Simulation summary

## Ca3HfO5 (Pnma)
the learned potential PET-MAD, at its own relaxed structure and not DFT's results
volume in a learned potential, at its own relaxed structure: 14.12 Å³ per atom
formation energy in a learned potential, at its own relaxed structures: -3.350 eV per atom
energy above rivals in a learned potential, at its own relaxed structures: 114 meV per atom

## monoclinic CsTaS4 (Cc)
HSE06 hybrid DFT results
net moment: 0.0 μB per atom

## rhombohedral HgReCl6 (R-3)
HSE06 hybrid DFT results
calculated band gap: 1.8 eV

## rhombohedral AgZnAlO3 (R3m)
r2SCAN meta-GGA results
density: 6.08 g/cm³
energy above competing phases: 61 meV/atom
cohesive energy: 4.68 eV/atom

## monoclinic NaZnAl2N3 (C2/m)
r2SCAN meta-GGA results
volume: 13 Å³ per atom

## ThMn2AlGe (I4mm), (102) surface
r2SCAN meta-GGA results
surface energy: 1.5 J/m²

## monoclinic chromium(II) fluoride (CrF2) (P2_1/c)
r2SCAN+U results
density: 3.81 g/cm³
experiment: density 3.79 g/cm³ (298 K)

## tetragonal AlTi2N3 (I4/mmm)
r2SCAN meta-GGA results
net moment: 0.0 μB per atom